Q: What does ωB97M-V/SMD//B3LYP-D4 give for the second intermediate in the aqueous cleavage of the Si-Ge bond of SiH(SiH3)2-GeH3 (a cluster model of SiGe) by OH⁻ (3 further explicit waters, etchant at 1 mol/L, associative path; at this point: with the bond broken and a new group on the center)?
A: The Si–Ge(leaving group) Wiberg bond index is 0.26, the IAO charge on the central Si atom is 0.60 e, the charge of the departing Ge atom in the intrinsic atomic orbital basis is -0.27 e and the WBI(Si–O, new bond) is 0.61.

Task: estimate the DD-PBE0 on HSE06 geometries result for the V_O–Li_Zn pair in IGZO (space group #10) (Ga and Zn ordered in rows, charge 0, spin 1/2, on the O site with 3 In and 1 Zn at a mean 2.12 Å, about Cs symmetry, nucleus: In with 5 O at 2.13 to 2.21 Å, 3.38 Å from the atom with the most spin, mean of 2 alike) (remark: this charge is never the stable one).
Answer: ¹¹⁵In nuclear quadrupole coupling constant 221 MHz and spin density integrated over the atom's Voronoi cell 0.142 electrons

Q: What does harmonic transition-state theory on optB88-vdW//rev-vdW-DF2 give for the ligand-dissociation step Ru(cyclo[CH2CHCHCHCHCH])(C6H6)* ⟶ Ru(C6H6)* + cyclo[CH2CHCHCHCHCH]* at the Ru(0001) surface (remark: the same calculation in rev-vdW-DF2 missed its lab check on barriers; the barrier may be far too high, as the path may not begin at the reactant's lowest pose)?
A: The log10 of the forward rate constant in s⁻¹ at 200 °C is 6.3, the log10 of the forward rate constant in s⁻¹ at 300 °C is 7.7, the log10 of the forward rate constant in s⁻¹ at 400 °C is 8.7 and the log10(k_rev/s⁻¹) at 300 °C, per site at unit coverages is 1.2.

Q: What does r2SCAN+rVV10 give for polar Pca2₁ HfO2 containing Ca on 3.12% of cation sites together with compensating O-site vacancies on 1.56% of O sites (+1% biaxially strained (001) film, disorder represented by a single Hf31CaO63 SQS, concerted polarization flip via Pbcm as the oxygens pass between cations from one side of their plane to the other)?
A: The transition-state volume per cation is 32.80 Å³ and the theoretical E_gap (at the transition state) is 3.67 eV.

Q: What does ωB97X-D3(BJ) give for the post-reaction complex for the gas-phase ligand metathesis IrF6 + SiH2Cl2 → IrHF5 + SiHCl2F (quartet state)?
A: The entropy relative to the separated reactants at 298 K and 1 bar is -102.3 J/(mol K), the Hirshfeld fragment charge (first reactant) is -0.19 e and the sum of atomic spin populations over the first reactant is 3.01.

Q: What does RPBE//rev-vdW-DF2 give for *CH2CHCHCHCHCH → *CH2CHCHCCHCH + *H over Cu(111)?
A: The forward barrier E_a,fwd, referenced to the adsorbed reactant is 1.30 eV.

Q: What does rev-vdW-DF2//r2SCAN+rVV10 give for the reaction MoO2Cl2 → MoO2Cl* + Cl* at a full inhibitor layer of butyltrihydroxysilane (bound by Si(nBu)(OH)3 → SiC4H11O3* + ½ H2; 5.6 per nm²), less one molecule per cell, on bare TiN(100) (1.78 nm² cell) (remark: not checked against measurements; from a constrained structure, not a true saddle)?
A: The apparent activation energy relative to the separated reactants is 0.21 eV, the E_a from the adsorbed state is 0.98 eV and the TS energy on the inhibited surface relative to that on the uninhibited surface, each at its best site is 3.46 eV.

Q: What does ωB97M-V//ωB97X-D3(BJ) give for gaseous Mo(NMe2) (name: (dimethylamido)molybdenum) (remark: not checked against measurements)?
A: The first vertical ionization energy is 6.19 eV, the adiabatic ionisation potential (AIP) is 6.14 eV, the VEA is 0.59 eV, the AEA is 0.66 eV and the anion vertical detachment energy is 0.66 eV.

Task: estimate the ωB97M-V//ωB97X-D3(BJ) result for the gas-phase dissociation tBuBr⁺ (in loosely held pieces) → CH3CBr(CH2)CH3⁺ (rearranged) + H (parent molecule: tert-butyl bromide) (remark: not checked against measurements).
Answer: dissociation energy at 0 K 1.68 eV

Task: estimate the transition-state theory on ωB97M-V//r2SCAN+rVV10 result for the reaction O-H* + BCl3 → O-BCl2* + HCl on NH2/OH/NH-terminated amorphous Si2N2O (1.7, 3.4 and 3.4 groups/nm², respectively) (A = 1.18 nm², P = 10 Pa) (remark: r2SCAN+rVV10 missed its lab check on sticking probabilities; a lower path may exist; a proton moves first, over the path's highest saddle; its edge-sharing tetrahedra may be unusually reactive; one patch of a glass that a learned potential made; the adsorbed by-product has given its proton to another atom; the slab has a lower form).
Answer: log10(k_rev/s⁻¹) at 250 °C 9.9

Q: What does HSE06 on r2SCAN geometries give for an O atom (bonded to 2 Ga and 1 Zn at 1.83 to 1.98 Å) in amorphous 2:3:1 indium-gallium-zinc oxide (non-defective cell, melt-quench realization 2) (remark: such values missed their lab check; a learned potential made the glass)?
A: The ¹⁷O quadrupole coupling C_Q (eQV_zz/h) is 5.30 MHz.

Task: estimate the r2SCAN ΔSCF on r2SCAN+rVV10 geometries result for a surface Hf atom (bonded to 7 O; 1.5 Å below the surface's top heavy atom; one of 4 alike) of hydroxylated monoclinic HfO2(001), with 7.6 bridging OH per nm² (remark: its lab check passed, but had no case like this; less sure for a transition metal in a compound).
Answer: hafnium 4f7/2 core-electron binding energy shift (ΔCEBE) from the same level in the substrate 0.15 eV, initial-state part of BE(Hf 4f7/2) − BE(substrate Hf 4f7/2) -0.04 eV and Hf 4f7/2 core-level shift from the substrate line (final-state part only) 0.19 eV

Q: What does binary-encounter-Bethe (BEB) theory on Hartree-Fock orbitals with an ωB97M-V threshold give for gaseous Si(NMe2)2(OH) (name: bis(dimethylamido)(hydroxo)silicon) (remark: not checked against measurements)?
A: The total cross section for ionization by electron impact at 50 eV is 18.6 Å², the total cross section for ionization by electron impact at 70 eV is 19.9 Å², the total cross section for ionization by electron impact at 100 eV is 19.6 Å², the total cross section for ionization by electron impact at 200 eV is 15.7 Å², the total cross section for ionization by electron impact at 500 eV is 9.26 Å² and the total cross section for ionization by electron impact at 1000 eV is 5.62 Å².

Q: What does r2SCAN+rVV10 give for MoO2Cl2 adsorbed on a full inhibitor layer of trichloro(propyl)silane (bound by Si(nPr)Cl3 + H* → SiC3H7Cl2* + HCl; 2.6 per nm²) on amorphous Si3N4, surface groups: 4.3 NH2/nm² + 4.3 NH/nm² (A = 1.16 nm² per cell) (remark: one patch of a glass that a learned potential made; the slab has a lower form)?
A: The closest approach of the molecule's Mo to any inhibitor Cl atom is 3.39 angstrom, the z(Mo, precursor) − z(top heavy atom, undisturbed layer) is -0.5 angstrom and the net QTAIM (Bader) charge of the adsorbed species is -0.02 e.

Task: estimate the r2SCAN-D4//ωB97X-D3(BJ) result for the gas-phase ion-pair formation e⁻ + In(hfac) → In⁺ + hfac⁻ + e⁻ (hfac: hexafluoroacetylacetonato) (remark: not checked against measurements).
Answer: thermodynamic threshold energy at 0 K 6.16 eV

Q: What does r2SCAN-D4//PBE0-D3(BJ) give for the gas-phase reaction Al(iBu)3 + H2O → Al(iBu)2(OH) + isobutane (remark: not checked against measurements; the reactants first form a complex; the barrier from the reactants' complex may be much higher)?
A: The enthalpy of activation at 298 K (one step, relative to separated reactants) is -28.8 kJ mol⁻¹.

Q: What does r2SCAN ΔSCF on r2SCAN+rVV10 geometries give for a C atom (in a molecule with no bond to the surface; bonded to 3 H and C; one of 2 alike) of intact adsorbed Hf(MeCp)2Me(OMe) on amorphous SiO2 with 4.1 Si-CH3 per nm² (coverage 0.69 per nm²) (remark: not checked against measurements; one small patch, and a learned potential made the glass)?
A: The core-level C 1s binding-energy shift (relative to C bonded to 3 H and C in gaseous Hf(MeCp)2Me(OMe)) is -0.92 eV, the initial-state part of the C 1s shift (relative to C bonded to 3 H and C in gaseous Hf(MeCp)2Me(OMe)) is -0.41 eV and the final-state (screening) part of the C 1s shift (relative to C bonded to 3 H and C in gaseous Hf(MeCp)2Me(OMe)) is -0.51 eV.

Task: estimate the r2SCAN meta-GGA result for vanadium substituting for aluminum in aluminum arsenide (charge-neutral, N↑ − N↓ = 2).
Answer: onsite force constant Φ_ii of the vanadium atom along any direction 11.5 eV/Å²

Q: What does DFT (PBEsol) give for diffusion of interstitial copper in cubic zinc sulfide (path: the lowest for long-range travel, charge +1) (remark: not checked against measurements)?
A: The E_m is 0.47 eV, the activation volume for migration (positive when the barrier increases with pressure) is -1.6 Å³, the lowest slope of migration energy vs. tensile biaxial strain in the (001) plane among hop orientations is 5 meV/%, the dE_m/dε for in-plane biaxial strain, (001) plane (ε > 0 in tension, max. over orientations) is 9 meV/%, the lowest (signed) strain coefficient of the migration energy among orientations, under uniaxial tension along [110] is -1 meV/% and the largest (most positive) strain coefficient of the migration energy among orientations, under uniaxial tension along [110] is 10 meV/%.

Task: estimate the ωB97M-V//ωB97X-D3(BJ) result for gaseous ZrEt4 (name: tetraethylzirconium).
Answer: E(cation//rearranged cation) − E(cation//neutral) -1.47 eV

Q: What does LAK + Boltzmann transport with a constant mean free path give for enargite-type Cu3SbS4 (crystal structure from r²SCAN, lattice constants ordered c < b < a) (remark: the same calculation in r2SCAN missed its lab check; its Fermi surface is small, so slight doping could change this greatly; it has a gap, or nearly one, in some functional, so may be no metal)?
A: The ordinary Hall coefficient R_0 at 295 K in a weak field parallel to a (negative for electron-like carriers) is -7390 ×10⁻¹⁰ m³/C, the ordinary Hall coefficient R_0 at 295 K in a weak field parallel to b (negative for electron-like carriers) is -6270 ×10⁻¹⁰ m³/C, the weak-field ordinary Hall constant at 295 K for a c-axis field (positive if hole-like) is -7990 ×10⁻¹⁰ m³/C and the directional mean of the ordinary Hall coefficient for ω_cτ ≪ 1 at 295 K (R_H < 0 for electrons) is -7220 ×10⁻¹⁰ m³/C.

Task: estimate the RPBE//rev-vdW-DF2 result for the surface reaction CCHC(C)O(ads) + O(ads) → CCC(C)O(ads) + OH(ads) on Mo(110) (remark: not checked against measurements).
Answer: reaction energy at infinite separation of the adsorbed species 1.37 eV

Q: What does r2SCAN meta-GGA give for extra H atom at an interstitial site near the amorphous HfO2/amorphous InGaZnO4 interface (host a-InGaZnO4, depth from interface 1: 1.0 Å, bonded neighbors: 1 O at q = +1, 1 In and 1 Zn at q = -1, Fermi level: VBM of a-InGaZnO4, reservoir: H2 molecules) (remark: one site in one model; not checked against measurements)?
A: The formation energy (q = +1) is -2.29 eV and the formation energy (q = -1) is 2.93 eV.

Q: What does B2GP-PLYP-D3(BJ)//ωB97X-D3(BJ) give for the gas-phase electron-impact dissociative ionization SnCl3(NiPr2) + e⁻ → SnCl2(NiPr2)⁺ (weakly bound complex) + Cl + 2e⁻ (remark: not checked against measurements)?
A: The thermodynamic threshold energy at 0 K is 8.86 eV.